Computed values

At the LDA level, Hf3In2 in R-3m shows a N(E) within ~0.2 eV of E$_{F}$ of 0.947 states/eV per atom.
According to rev-vdW-DF2, SnTaMoS$_{6}$ in P3m1, no. 156 has a N(E) within ~0.2 eV of E$_{F}$ of 0.345 states/eV per atom.
According to SOGGA, IrNi5CuAu in Immm has a N(E) within ~0.2 eV of E$_{F}$ of 1.486 states/eV per atom, a spin polarization around the Fermi energy of -29.55 % and a largest atomic spin magnetic moment of 0.312 μ_B.
At the LDA level, NaCl-type mercuric sulfide shows a N(E) within ~0.2 eV of E$_{F}$ of 0.456 states/eV per atom, a Fermi-surface average of v$_{F}$ of 6.383 10⁵ m/s, a C$_{11}$ of 121.8 GPa, a C$_{12}$ of 76.56 GPa and a C$_{44}$ of 25.54 GPa.
According to HSE06, layered perovskite Sr$_{2}$MoO$_{4}$ (+3.6% shear strain between [110] and [001]) (remark: doubtful: the cells may be in different spin or electronic states, so their differences needn't come from the stated change) has a N(E) within ~0.2 eV of E$_{F}$ of 0.156 states/eV per atom.
According to LDA, manganese ditelluride in P6$_{3}$mc, no. 186 has a N(E) within ~0.2 eV of E$_{F}$ of 0.767 states/eV per atom, a spin polarization around the Fermi energy of -14.59 % and a largest atomic spin magnetic moment of 3.011 μ_B. Experiment gives MnTe2 (cubic, Pa-3) an ordered moment of 5 μB (for Mn, 4.2 K).
According to r2SCAN, Zr$_{4}$P$_{3}$O in Cmmm, no. 65 (+2.4% shear strain between [001] and [010]) has a N(E) within ~0.2 eV of E$_{F}$ of 0.520 states/eV per atom, a total energy per atom referenced to zero strain of 1.604 meV atom⁻¹ and a shear stress of 1.274 GPa.
According to r2SCAN, Sn$_{2}$Cd$_{2}$SeTe$_{3}$ in Cmmm, no. 65 (on the lattice of Sn2Ge2SeTe3) has a N(E) within ~0.2 eV of E$_{F}$ of 0.200 states/eV per atom.
At the r2SCAN level, W5Mo4 in I4/mmm shows a N(E) within ~0.2 eV of E$_{F}$ of 0.454 states/eV per atom.
At the PBEsol level, Fe$_{3}$Rh in Fm$\bar{3}$m, no. 225 shows a N(E) within ~0.2 eV of E$_{F}$ of 0.646 states/eV per atom, a Fermi-surface average of v$_{F}$ of 2.772 10⁵ m/s, a spin polarization around the Fermi energy of -4.32 %, a Hill shear modulus of 90.88 GPa, a Hill-averaged Young's modulus of 237.4 GPa and a C$_{11}$ of 294.6 GPa.
According to vdW-DF2, iron monosilicide in P2$_{1}$/c, no. 14 (+1.6% uniaxial strain along [100]) has a N(E) within ~0.2 eV of E$_{F}$ of 0.931 states/eV per atom, a spin polarization around the Fermi energy of -42.67 %, a largest atomic spin magnetic moment of 0.921 μ_B, a total energy per atom referenced to zero strain of 2.454 meV atom⁻¹ and a uniaxial stress (tension positive) of 3.975 GPa.
At the r2SCAN+rVV10 level, Ba$_{2}$CoKN in P4/mmm, no. 123 shows a N(E) within ~0.2 eV of E$_{F}$ of 0.640 states/eV per atom.
According to LDA, NbWO4 in Cmmm has a N(E) within ~0.2 eV of E$_{F}$ of 0.484 states/eV per atom.
At the r2SCAN+rVV10 level, HfNiCuAl in P-3m1 shows a N(E) within ~0.2 eV of E$_{F}$ of 0.422 states/eV per atom.
At the PBEsol level, Al$_{5}$RhPt$_{2}$ in P3m1, no. 156 shows a N(E) within ~0.2 eV of E$_{F}$ of 0.431 states/eV per atom.
According to OFR2, Sr$_{5}$LaN$_{4}$ in C2/m, no. 12 (+0.5% biaxial strain in the (100) plane) (remark: doubtful: the average over energy may be far from the value at the Fermi level itself, and can even change the other way) has a N(E) within ~0.2 eV of E$_{F}$ of 0.324 states/eV per atom.